DFT results

Compound & Space group & Case & Method & Remark & Result \\
\hline
α-cristobalite SiO2(101) with 4.9 single silanols per nm² & - & reaction O-H* + WCl6 → O-WCl5* + HCl (first ligand exchange), 1.63 nm² cell & transition-state theory on RPBE//r²SCAN+rVV10 & r2SCAN+rVV10 missed its lab check on barriers; a lower path may exist & common logarithm of the reaction rate in s⁻¹ per open site under 1 Torr of reactant gas at 100 °C -21.1; common logarithm of the reaction rate in s⁻¹ per open site under 1 Torr of reactant gas at 200 °C -16.6; common logarithm of the reaction rate in s⁻¹ per open site under 1 Torr of reactant gas at 300 °C -13.6; common logarithm of the reaction rate in s⁻¹ per open site under 1 Torr of reactant gas at 400 °C -11.5 \\
hydroxylated monoclinic ZrO2(001), with 7.5 bridging OH per nm² & - & C atom (in C6H16HfN2; bonded to 2 H, N and C; one of 2 alike) of the adsorbed product of the step O-H* + O-Hf(NEtMe)3* → (O)2Hf(NEtMe)2* + HNEtMe (earlier: Hf(NEtMe)4 binds at O-H and loses NEtMe as HNEtMe), coverage 0.93 per nm² & r²SCAN ΔSCF on r²SCAN+rVV10 geometries & not checked against measurements; the product may have lower forms & ΔBE(C 1s) vs. gas-phase TEMAHf (reference C bonded to 2 H, N and C) -0.49 eV; initial-state part of the C 1s binding-energy shift relative to C bonded to 2 H, N and C in gaseous Hf(NEtMe)4 0.56 eV; core-hole screening contribution to the C 1s BE shift, referenced to C bonded to 2 H, N and C in gaseous tetrakis(ethylmethylamino)hafnium -1.05 eV \\
Ru$_{2}$Si & No. 62 & C–vacancy defect pair (C$_\text{i}$–V$_\text{Ru}$), 4c-site Ru vacancy, first neighbor Si at 2.45 Å & r²SCAN + defect scattering theory & not checked against measurements & Δρ$_{0}$,avg/c in the dilute limit 46.0 μΩ cm per at.%; a-axis residual resistivity per atomic percent in the dilute limit 60.1 μΩ cm per at.%; dilute-limit defect resistivity per at.% for current along b 28.6 μΩ cm per at.%; residual resistivity increase per at.% of defects along [001], dilute limit 49.5 μΩ cm per at.% \\
cubic Y2O3 & Ia-3 & Ca on Y's site next to Si on Y's site, charge -1, spin 1/2, on the Y site with 6 O at a mean 2.28 Å and the Y site with 6 O at a mean 2.28 Å, about C1 symmetry, nucleus: Ca with 6 O at 2.27 to 2.71 Å, part of the defect, 6.62 Å from the atom with the most spin & HSE06 hybrid DFT & this charge is never the stable one; the isotropic part lacks core polarization & isotropic ⁴³Ca hyperfine coupling a -0.37 MHz; anisotropic ⁴³Ca hyperfine constant b (A∥ = a + 2b) -0.02 MHz \\